InAlP2 (space group P-4m2), Y-for-In substitution (Y_In)
functional: r2SCAN
QTAIM charge of the Y atom with the defect in the 0 charge state: 1.86 e